Computed values

Compound, Case, Method, Remark, Isotropic part of the ²⁹Si hyperfine tensor [MHz], Axial component b of the ²⁹Si hyperfine tensor (A∥ = a + 2b) [MHz]
zinc-blende SiGe, "manganese at the silicon position (Mn_Si), an ordered alloy, charge -2, spin 5/2, about Td symmetry, nucleus: Si with 4 Ge at 2.37 to 2.41 Å, 3.94 Å from the atom with the most spin, mean of 12 alike", PBEsol on HSE06 geometries, the isotropic part lacks core polarization, -5.56, -0.35